Calculated properties

AlNi2Pd in P4/mmm, #123, at 7.5 GPa | r2SCAN | relative volume change: -3.515 %
Ge2Sb2SnTe6 in R3m, #160, at 2 GPa | r²SCAN+rVV10 | relative volume change: -5.169 %
SSeW in R3m, #160, at 2 GPa | r²SCAN+D3(BJ) | relative volume change: -3.727 %
AuNb7 in P4/mmm, #123, at 4 GPa | r2SCAN | relative volume change: -2.084 %